DFT results

Within r2SCAN+rVV10//rev-vdW-DF2, the reaction COH* → CO* + H* on Si-terminated PtSi(011) (axes b < a < c) (remark: the same calculation in rev-vdW-DF2 missed its lab check; the surface itself rearranges) is found to have an activation barrier relative to the adsorbed reactant of 0.65 eV. the reaction CH4* → CH3* + H* on Al-terminated θ-CuAl2(001) precovered with 8.2 CH3 per nm² (1.46 nm² cell) was studied in r2SCAN+rVV10//rev-vdW-DF2 (remark: the same calculation in rev-vdW-DF2 missed its lab check on clean surfaces' barriers; the surface itself rearranges), where its activation barrier relative to the adsorbed reactant equals 2.37 eV, its saddle-point energy with respect to the gaseous reactant equals 2.23 eV and its ΔETS relative to the clean surface (gas-phase reference for both) equals 0.96 eV.